Task: estimate the DFT-r2SCAN result for interstitial Mn in ZrO2 [P42/nmc] (remark: this charge state isn't settled).
Answer: d<sub>NN</sub>(Mn–O) at q = +7 1.78 angstrom, d<sub>NN</sub>(Mn–O) at q = +6 1.83 angstrom, d<sub>NN</sub>(Mn–O) at q = +4 1.85 angstrom and d<sub>NN</sub>(Mn–O) at q = -1 2.08 angstrom

Q: What does DFT-HSE06 give for Mn on Hf's site in HfO2 [Pca21] (remark: this charge state isn't settled)?
A: The d<sub>NN</sub>(Mn–O) at q = +3 is 1.86 angstrom, the displacement of Mn from the lattice site in charge state +3 is 0.37 angstrom, the d<sub>NN</sub>(Mn–O) at q = +1 is 1.87 angstrom, the displacement of Mn from the lattice site in charge state +1 is 0.39 angstrom, the d<sub>NN</sub>(Mn–O) at q = 0 is 1.86 angstrom and the displacement of Mn from the lattice site in charge state 0 is 0.31 angstrom.

Q: What does DD-RSH-CAM give for Mn<sub>Ti</sub> in rutile (titanium dioxide) (remark: this charge state isn't settled)?
A: The d<sub>NN</sub>(Mn–O) at q = -1 is 1.95 angstrom, the displacement of Mn from the lattice site in charge state -1 is 0.00 angstrom, the d<sub>NN</sub>(Mn–O) at q = -2 is 2.10 angstrom, the displacement of Mn from the lattice site in charge state -2 is 0.00 angstrom, the d<sub>NN</sub>(Mn–O) at q = -3 is 2.12 angstrom and the displacement of Mn from the lattice site in charge state -3 is 0.00 angstrom.

Q: What does DFT-HSE06 give for Mn<sub>Zn</sub> in indium gallium zinc oxide (ZnInGaO<sub>4</sub>) [#160]?
A: The d<sub>NN</sub>(Mn–O) at q = 0 is 2.04 angstrom and the displacement of Mn from the lattice site in charge state 0 is 0.03 angstrom.